compound; space group; case; theory; result
AlGaAs2; Cm; +1% isotropic strain within the (001) plane; r2SCAN; "directionally averaged hole effective mass (harmonic mean) 0.232 m0; E(ε) − E(0) 1.930 meV atom⁻¹; average in-plane stress (σxx + σyy)/2 (tensile > 0) 1.381 GPa"
Hf4PbSrBa2O12; I4/mmm; ε_[100] = -0.8%, uniaxial; HSE06@PBE; calculated direct band gap 5.542 eV